Task: estimate the CHGNet 0.3.0 (machine-learned potential) result for NaLiBa2As2 (space group P-62m) (+3% biaxial strain in the (10-10) plane).
Answer: volume 29.8 Å³ per atom